Calculated properties

RPBE gives Al diffusion along the Σ5 (001) twist grain boundary in bcc Mo (remark: the same calculation in r2SCAN missed its lab check) an excess energy of Al on a substitutional site over the most favorable Al configuration there of 0.00 eV, an energy difference between the substitutional Al–vacancy pair on Mo sites and the most stable state of Al there of 1.33 eV and a relative stability of the Al interstitial/interstitialcy (energy above the lowest-energy Al state there) of 1.36 eV.